First-principles data

DFT (PBE) gives 4H-germanium (-4.5% biaxial strain in the (0001) plane, other dimensions held) a nearest-neighbor distance averaged over all atoms of 2.412 Å, a d_min(Ge–first shell) of 2.412 Å and a first-shell Ge bond distance (max.) of 2.467 Å.
DFT (LDA) gives monoclinic Ga3Al3N2P4 (Cm) (+1.6% biaxial strain in the (010) plane, other dimensions held) a nearest-neighbor distance averaged over all atoms of 2.114 Å, a d_min(P–first shell) of 2.264 Å and a first-shell P bond distance (max.) of 2.470 Å.